DFT results

| formula | symmetry | method | result |
|---|---|---|---|
| In₂Po₅ | C2/m | r2SCAN+rVV10 | 5s orbital population per In atom (occupied states) 1.2; normalized first moment of the occupied In 5s projected density of states about the VBM -5.40 eV; 5p orbital population per In atom (occupied states) 1.7; normalized first moment of the occupied In 5p projected density of states about the VBM -4.14 eV; 6p orbital population per Po atom (occupied states) 4.1; normalized first moment of the occupied Po 6p projected density of states about the VBM -2.24 eV |
| NaLiMnTe2 | P3m1 | r2SCAN+rVV10 | 3d orbital population per Mn atom (occupied states) 5.4; normalized first moment of the occupied Mn 3d projected density of states about the VBM -3.07 eV; 5s orbital population per Te atom (occupied states) 1.8; normalized first moment of the occupied Te 5s projected density of states about the VBM -10.41 eV; 5p orbital population per Te atom (occupied states) 5.2; normalized first moment of the occupied Te 5p projected density of states about the VBM -1.88 eV |
| La₇Co₂In₂ | Cmmm | DFT (r2SCAN) | 5d orbital population per La atom (occupied states) 2.2; La 5d-band center vs. EF (occupied states) -1.38 eV; 4f orbital population per La atom (occupied states) 0.2; La 4f-band center vs. EF (occupied states) -1.18 eV; 3d orbital population per Co atom (occupied states) 7.9; Co 3d-band center vs. EF (occupied states) -1.63 eV |
| Cd2OS | Cmc21 | DFT (r2SCAN) | 4d orbital population per Cd atom (occupied states) 9.9; normalized first moment of the occupied Cd 4d projected density of states about the VBM -7.48 eV; 2p orbital population per O atom (occupied states) 5.3; normalized first moment of the occupied O 2p projected density of states about the VBM -2.46 eV; 3p orbital population per S atom (occupied states) 5.2; normalized first moment of the occupied S 3p projected density of states about the VBM -2.10 eV |
| Sr₂PdAgAl₄ | Amm2 | DFT (r2SCAN) | 4d orbital population per Pd atom (occupied states) 9.4; Pd 4d-band center vs. EF (occupied states) -3.90 eV; 4d orbital population per Ag atom (occupied states) 9.7; Ag 4d-band center vs. EF (occupied states) -5.98 eV; 3p orbital population per Al atom (occupied states) 2.5; Al 3p-band center vs. EF (occupied states) -2.55 eV |
| Sr₃RhZn₃ | C2/m | DFT (r2SCAN) | 4d orbital population per Rh atom (occupied states) 9.0; Rh 4d-band center vs. EF (occupied states) -1.86 eV; 3d orbital population per Zn atom (occupied states) 10; Zn 3d-band center vs. EF (occupied states) -7.24 eV |
| La₄CoBi | C2/c | DFT (r2SCAN) | 5d orbital population per La atom (occupied states) 2.3; La 5d-band center vs. EF (occupied states) -1.66 eV; 4f orbital population per La atom (occupied states) 0.2; La 4f-band center vs. EF (occupied states) -1.44 eV; 3d orbital population per Co atom (occupied states) 7.9; Co 3d-band center vs. EF (occupied states) -2.01 eV |
| TiV₇O₁₂ | P1 | r2SCAN+U | 3d orbital population per Ti atom (occupied states) 1.9; normalized first moment of the occupied Ti 3d projected density of states about the VBM -5.81 eV; 3d orbital population per V atom (occupied states) 3.2; normalized first moment of the occupied V 3d projected density of states about the VBM -2.80 eV; 2p orbital population per O atom (occupied states) 5.0; normalized first moment of the occupied O 2p projected density of states about the VBM -5.21 eV |
| Tl₃NbF₈ | P6₃mc | DFT (r2SCAN) | 2p orbital population per F atom (occupied states) 5.5; normalized first moment of the occupied F 2p projected density of states about the VBM -3.28 eV |
| Rh₄Ir₄Pt | I4/mmm | DFT (r2SCAN) | 4d orbital population per Rh atom (occupied states) 8.1; Rh 4d-band center vs. EF (occupied states) -3.28 eV; 5d orbital population per Ir atom (occupied states) 7.8; Ir 5d-band center vs. EF (occupied states) -3.78 eV; 5d orbital population per Pt atom (occupied states) 8.8; Pt 5d-band center vs. EF (occupied states) -4.32 eV |
| Ti₂PdPtCu₂In₂ | P4̄m2 | DFT (r2SCAN) | 3d orbital population per Ti atom (occupied states) 2.9; Ti 3d-band center vs. EF (occupied states) -1.95 eV; 4d orbital population per Pd atom (occupied states) 9.3; Pd 4d-band center vs. EF (occupied states) -3.71 eV; 5d orbital population per Pt atom (occupied states) 8.9; Pt 5d-band center vs. EF (occupied states) -3.92 eV |
| Y2Co2SnSiC | Cm | DFT (r2SCAN) | 5p orbital population per Sn atom (occupied states) 3.0; Sn 5p-band center vs. EF (occupied states) -3.06 eV; 3p orbital population per Si atom (occupied states) 3.0; Si 3p-band center vs. EF (occupied states) -3.25 eV; 2p orbital population per C atom (occupied states) 3.3; C 2p-band center vs. EF (occupied states) -4.17 eV |